Within r²SCAN+rVV10, TbH2Br (space group R-3m) is found to have an energy separation ΔE to the next valence band of 1.65 eV. Within r2SCAN, BaPrNpO6 (space group P-31c) is found to have an energy separation ΔE to the next valence band of 0.08 eV. AgTiF5 (space group C2/c) was studied in r2SCAN, where its energy separation ΔE to the next valence band equals 0.00 eV. Rb3CdH5 (space group I4/mcm) was studied in r2SCAN, where its energy separation ΔE to the next valence band equals 0.64 eV. tribarium silicate (Ba3SiO5) (space group P-43m) was studied in r2SCAN, where its energy separation ΔE to the next valence band equals 0.00 eV. Tl2Ac2Ti3O10 (space group I4/mmm) was studied in r²SCAN+rVV10, where its energy separation ΔE to the next valence band equals 0.00 eV. Within r²SCAN+rVV10, sulvanite-type copper tantalum telluride is found to have an energy separation ΔE to the next valence band of 0.00 eV. HgBeO2 (space group I-42d) was studied in r2SCAN, where its energy separation ΔE to the next valence band equals 0.14 eV.